Q: What does PET-OMat-S (machine-learned potential) give for Mg₃Ir₂Ag intermetallic (P4/mmm, no. 123)?
A: The Voigt–Reuss–Hill shear modulus is 54.09 GPa, the Young's modulus (Voigt–Reuss–Hill average) is 137.8 GPa, the elastic stiffness coefficient c11 is 155.4 GPa, the elastic stiffness coefficient c12 is 82.72 GPa, the elastic stiffness coefficient c13 is 76.85 GPa and the elastic stiffness coefficient c33 is 135.4 GPa.

Q: What does HSE06 give for neutral v_Ta in hafnium zirconium tantalum nitride HfZr₂TaN₄ (P3m1, no. 156) (32-atom cell)?
A: The average DOS within approximately ±0.4 eV of the Fermi level is 0.250 states/eV per atom.

Q: What does optB88-vdW give for Cd substituting for Mo in Mo3Ir (Pm-3n) (1 in 24) (remark: doubtful: it includes the strain energy of another functional's geometry)?
A: The substitutional energy is 1.4 eV.

Q: What does HSE06 give for the scandium vanadium iron oxide Sc₄V₃FeO₁₂ (P1̄, no. 2) (remark: doubtful: it includes the strain energy of another functional's geometry)?
A: The E_form is -3.1 eV/atom.

Task: estimate the MS-PBEl result for the (110) surface of Zr2TiCu (P4/mmm) (6.5 Å film) (remark: doubtful: it includes the strain energy of another functional's geometry).
Answer: surface energy per unit area 1.7 J/m^2

Q: What does PBEsol give for ordered MgHf₀.₅Ti₀.₅O₃ (R3, no. 146)?
A: The orientationally averaged effective hole mass (harmonic average) is 1.857 m_0.

Task: estimate the PET-MAD-S 1.6 (machine-learned potential) result for RuCu₂Al₆ intermetallic (P3̄m1, no. 164).
Answer: elastic stiffness coefficient c44 46.68 GPa, Hill-averaged Poisson ratio 0.299, polycrystalline longitudinal sound velocity 6.188 km/s, isotropic aggregate VS 3.313 km/s and Debye characteristic temperature from elastic data 435.1 K

Task: estimate the r2SCAN result for β-SrSi2 (I41/amd).
Answer: average DOS within approximately ±0.4 eV of the Fermi level 0.282 states/eV per atom

Task: estimate the PBEsol result for the lanthanum copper hafnium nitride LaCuHf₂N₄ (Cmcm, no. 63).
Answer: calculated energy separation between the highest filled and lowest empty states 0.096 eV

Task: estimate the HISS result for a (101̄0) slab of manganese germanide MnGe (P6/mmm, no. 191) (7.2 Å film) (remark: doubtful: it includes the strain energy of another functional's geometry).
Answer: surface energy per unit area 0.5 J/m^2

Q: What does rev-vdW-DF2 give for Au8Ga2Sb (C2/m) (remark: doubtful: it includes the strain energy of another functional's geometry)?
A: The E_form is 0.0 eV/atom.

Q: What does HISS give for Te_Br in Br₂I₂OW (C2/m, no. 12) (1 in 10)?
A: The average DOS within approximately ±0.4 eV of the Fermi level is 0.216 states/eV per atom.

Q: What does r2SCAN give for neutral As_Ag in lithium calcium silver arsenide Li₂CaAg₂As₂ (R3̄m, no. 166) (28-atom cell, from the pure elements)?
A: The formation energy E_f is 1.0 eV.

Task: estimate the HSE06 result for the (110) surface of fergusonite LuNbO4 (C2/c) (14.0 Å film).
Answer: ionization potential (IP) 6.5 eV

Task: estimate the PET-OMat-S (machine-learned potential) result for Sb_Se (8-fold site) in zirconium selenide ZrSe₂ (P4/nmm, no. 129) (1 in 16).
Answer: substitutional energy 1.8 eV

Q: What does r²SCAN+D3(BJ) give for BeIn₂N₄Si (I4̄2m, no. 121)?
A: The mean atomic volume is 12 A^3/atom.

Task: estimate the SevenNet-l3i5 (machine-learned potential) result for CHf₅N₄ (C2/m, no. 12).
Answer: mean atomic volume 12 A^3/atom

Task: estimate the r²SCAN+D3(BJ) result for neutral Nᵢ in ZnGa₃Al₁₂ intermetallic (P4/mmm, no. 123) (32-atom cell, from the pure elements) (remark: doubtful: it includes the strain energy of another functional's geometry).
Answer: formation energy E_f -0.6 eV

Task: estimate the Stillinger-Weber (force field) result for ordered Hg₀.₅Zn₀.₅S₀.₂₅Te₀.₇₅ (P1, no. 1).
Answer: mean atomic volume 29 A^3/atom

Q: What does r²SCAN+D4 give for Si_Sb in ordered InP₀.₅As₀.₂₅Sb₀.₂₅ (P4̄m2, no. 115) (1 in 4) (remark: doubtful)?
A: The total spin moment ms of the cell is 0.333 μB and the maximum site-projected spin moment is 0.121 μB.

Task: estimate the r²SCAN+SOC result for Y₃Ru₂Zn intermetallic (P4/mmm, no. 123) (remark: doubtful: it includes the strain energy of another functional's geometry).
Answer: E_form -0.4 eV/atom

Task: estimate the PBEsol result for Ge₃PbSSeTe₂ (Cm, no. 8).
Answer: me* 0.22 m_0

Q: What does SCAN+rVV10 give for As₆GeIn₅Rb₆ (P1, no. 1) (far pair) (remark: doubtful: it includes the strain energy of another functional's geometry)?
A: The pair interaction energy E_int (negative values indicate attraction) is 0.011 eV.

Task: estimate the r2SCAN result for Mg_Bi (8-fold site) in CaRhBi₂ intermetallic (P4/nmm, no. 129) (1 in 16).
Answer: average DOS within approximately ±0.4 eV of the Fermi level 0.557 states/eV per atom

Q: What does MACE-MPA-0 (machine-learned potential) give for the platinum zinc oxide Pt₃Zn₂O₈ (C2/m, no. 12)?
A: The Debye characteristic temperature from elastic data is 251.0 K.

Q: What does HSE06 give for the cesium carbide CsC (Pnma, no. 62) (remark: doubtful: the cell isn't fully relaxed)?
A: The mean atomic volume is 32 A^3/atom.

Q: What does r2SCAN give for a neutral O vacancy (site 1 of 2) in ZnCr2SnO6 (R3) (40-atom cell)?
A: The calculated largest energy gap near the Fermi level is 1.204 eV and the calculated energy separation between the highest filled and lowest empty states is 1.204 eV.

Q: What does r2SCAN give for the (10-11) surface of BaBi2O6 (P-31m) (7.4 Å film)?
A: The electron affinity is 5.0 eV.

Task: estimate the SCAN result for Ag2Au6Sn (Imm2) (remark: doubtful: it includes the strain energy of another functional's geometry).
Answer: E_form 0.0 eV/atom

Q: What does SevenNet-l3i5 (machine-learned potential) give for the ordered In₀.₈Ga₀.₂As₀.₂Sb₀.₈(100) surface (I4̄m2, no. 119) (9.0 Å film)?
A: The surface energy per unit area is 0.3 J/m^2.

Q: What does r2SCAN give for ScCoPdZn intermetallic (F4̄3m, no. 216)?
A: The a is 6.118 Å.

Task: estimate the PET-MAD-S 1.6 (machine-learned potential) result for C₈HfSi₄TaW₂ (Cm, no. 8).
Answer: mean atomic volume 12 A^3/atom